Computed values

a-Hf0.58Y0.33Si0.09OxNy (N/(N+O) = 0.22)
functional: r2SCAN+rVV10
remark: a learned potential made the glass; this method failed its lab check; its conductivities tend to be low
thermal conductivity at 600 K from Allen-Feldman theory: 0.929 W/mK

amorphous Zn56Ge30W14 oxide
functional: r2SCAN+rVV10
remark: a learned potential made the glass
harmonic specific heat at 500 K: 0.520 kJ/(kg K)
harmonic specific heat at 600 K: 0.539 kJ/(kg K)

a-P11Se89
functional: r2SCAN+rVV10
remark: a learned potential made the glass
mean Born charge of P: 1.57 e
mean Born charge of Se: -0.20 e

a-Al0.46La0.38Hf0.16O1.58
functional: r2SCAN+rVV10
remark: a learned potential made the glass; this method failed its lab check; its conductivities tend to be low
thermal conductivity at 600 K from Allen-Feldman theory: 0.895 W/mK

a-Si0.53Y0.24Sr0.17La0.06OxNy (N/(N+O) = 0.18)
functional: r2SCAN+rVV10
remark: a learned potential made the glass
density: 3.949 g/cm3
Young's modulus: 88.876 GPa
mean number of nearest neighbours around a cation: 5.311
average bond distance: 2.149 Å
formation energy E_f: -2.972 eV per atom

amorphous In59Sn31Zn10 oxide
functional: r2SCAN+rVV10
remark: a learned potential made the glass
harmonic specific heat at 500 K: 0.431 kJ/(kg K)
harmonic specific heat at 600 K: 0.443 kJ/(kg K)

amorphous Fe77B13Nb10
functional: DFT (r2SCAN)
remark: a learned potential made the glass
harmonic specific heat at 500 K: 0.440 kJ/(kg K)
harmonic specific heat at 600 K: 0.446 kJ/(kg K)

amorphous Pb50Ba35Bi15 oxide
functional: r2SCAN+rVV10
remark: a learned potential made the glass
harmonic specific heat at 100 K: 0.145 kJ/(kg K)
harmonic specific heat at 150 K: 0.181 kJ/(kg K)
harmonic specific heat at 200 K: 0.204 kJ/(kg K)
harmonic specific heat at 250 K: 0.219 kJ/(kg K)
harmonic specific heat at 300 K: 0.229 kJ/(kg K)
harmonic specific heat at 400 K: 0.241 kJ/(kg K)

a-Hf0.74Y0.15Si0.11OxNy (N/(N+O) = 0.2)
functional: r2SCAN+rVV10
remark: a learned potential made the glass; this method failed its lab check; its conductivities tend to be low
thermal conductivity at 100 K from Allen-Feldman theory: 0.393 W/mK
thermal conductivity at 150 K from Allen-Feldman theory: 0.532 W/mK
thermal conductivity at 200 K from Allen-Feldman theory: 0.636 W/mK
thermal conductivity at 250 K from Allen-Feldman theory: 0.712 W/mK
thermal conductivity at 400 K from Allen-Feldman theory: 0.836 W/mK
thermal conductivity at 500 K from Allen-Feldman theory: 0.874 W/mK

a-B0.62Ca0.21Si0.17OxNy (N/(N+O) = 0.32)
functional: r2SCAN+rVV10
remark: a learned potential made the glass
harmonic specific heat at 500 K: 1.07 kJ/(kg K)
harmonic specific heat at 600 K: 1.16 kJ/(kg K)

a-Al0.47Si0.38Sr0.15OxNy (N/(N+O) = 0.37)
functional: DFT (r2SCAN)
remark: a learned potential made the glass
energy of formation: -2.349 eV per atom

amorphous Hf76Y18La6 oxynitride with 24% N
functional: r2SCAN+rVV10
remark: a learned potential made the glass
electronic dielectric constant: 4.88
static dielectric constant: 21.8

a-Si0.3636N0.1818O0.4545, point defect Ga(Si)
functional: hybrid DFT (HSE06)
remark: this method failed its lab check in oxides; a learned potential made the glass; HSE06 spreads holes too much in silica; the carrier often lies away from the defect
standard deviation of the (0/-1) charge transition level above the VBM across sites: 0.35 eV

a-La0.64Si0.36OxNy (N/(N+O) = 0.13)
functional: DFT (r2SCAN)
remark: a learned potential made the glass
energy of formation: -3.195 eV per atom

a-Si0.62Ca0.38O1.62
functional: r2SCAN+rVV10
remark: a learned potential made the glass
harmonic specific heat at 100 K: 0.288 kJ/(kg K)
harmonic specific heat at 150 K: 0.441 kJ/(kg K)
harmonic specific heat at 200 K: 0.561 kJ/(kg K)
harmonic specific heat at 250 K: 0.656 kJ/(kg K)
harmonic specific heat at 300 K: 0.733 kJ/(kg K)
harmonic specific heat at 400 K: 0.845 kJ/(kg K)

a-Hf0.56Si0.27Al0.17OxNy (N/(N+O) = 0.06)
functional: r2SCAN+rVV10
remark: a learned potential made the glass
mean Born charge of Al: 2.97 e
mean Born charge of Hf: 4.75 e
mean Born charge of N: -2.58 e
mean Born charge of O: -2.19 e
mean Born charge of Si: 3.44 e

amorphous Ni44Pt31B18P7
functional: DFT (r2SCAN)
remark: a learned potential made the glass; this method failed its lab check
thermal conductivity at 300 K: 6.59 W/mK
electronic thermal conductivity at 300 K: 6.09 W/mK
phononic thermal conductivity kph at 300 K: 0.50 W/mK

a-Ge11S8Se81
functional: r2SCAN+rVV10
remark: a learned potential made the glass
electronic dielectric constant: 6.48
static dielectric constant: 7.82

a-Si0.56Mg0.44O1.56
functional: r2SCAN+rVV10
remark: a learned potential made the glass
density: 2.722 g/cm3
Young's modulus: 93.201 GPa
mean number of nearest neighbours around a cation: 4.345
average bond distance: 1.820 Å
formation energy E_f: -2.983 eV per atom

a-Sc0.4O0.6, point defect Nb(Sc), average over sites, Fermi level at the valence band maximum, μ_Nb from bcc Nb and μ_Sc from hcp Sc
functional: DFT (r2SCAN)
remark: the same calculation in HSE06 failed its lab check; a learned potential made the glass
ΔHf of the defect, charge state +2: -2.27 eV
ΔHf of the defect, charge state +1: 0.64 eV
ΔHf of the defect, charge state 0: 4.06 eV
ΔHf of the defect, charge state -1: 7.88 eV

a-Bi0.28Ti0.07Te0.65O1.86
functional: r2SCAN+rVV10
remark: a learned potential made the glass
density: 6.26 g/cm3

a-In0.72Ga0.18Zn0.1O1.45
functional: r2SCAN+rVV10
remark: a learned potential made the glass; this method failed its lab check; its conductivities tend to be low
thermal conductivity at 600 K from Allen-Feldman theory: 0.876 W/mK

a-Al0.78Ti0.22O1.61
functional: r2SCAN with HSE06's shift
remark: a learned potential made the glass
calculated Eg (Tauc): 4.449 eV
refractive index n at λ = 633 nm: 1.852

amorphous Au3Mg70Zn27 alloy
functional: DFT (r2SCAN)
remark: a learned potential made the glass
specific electrical resistance at 300 K (Kubo-Greenwood): 46.3 μΩ-cm